Simulation summary

compound  symmetry  functional  remark  mixing energy relative to Ru and Rh in the Fm3̄m structure [meV per atom]
Ru₃Rh  Pm3̄m, #221  PBEsol+D3(BJ)-ATM  doubtful  -11.14